Calculated properties

| crystal | space group | case | functional | result |
|---|---|---|---|---|
| Nb3Ti3Ge2Si | P-62m, no. 189 | - | PET-OMAD-S (machine-learned potential) | C44 89.07 GPa; Poisson's ratio ν_H in the Hill approximation 0.280; isotropic aggregate V_P 6.127 km/s; shear sound speed (polycrystalline) 3.386 km/s; Debye temperature derived from elastic moduli 446.1 K |
| SnGa4Pd3Ba2 | C222, no. 21 | neutral Ga monovacancy (site 1 of 3), simulation box of 30 atoms | DFT (PBEsol) | electronic density of states near the Fermi level (within about 0.4 eV) 0.510 states/eV per atom |